{"formula": "monoclinic C2GeSi", "sg": "C2/m", "xc": "DFT (PBE)", "smallest first-neighbour distance of germanium [Å]": 2.085, "largest Ge–ligand distance in the first coordination shell [Å]": 2.085}
{"formula": "orthorhombic Ti2CoNiGe2", "sg": "Pmn21", "case": "-1.2% (001) biaxial strain", "xc": "DFT (PBE)", "a [Å]": 3.720, "cell parameter along the b axis [Å]": 6.180, "unit cell dimension c [Å]": 7.187, "density ρ [g/cm³]": 7.209, "average distance from each atom to its closest neighbor [Å]": 2.440, "smallest first-neighbour distance of cobalt [Å]": 2.354}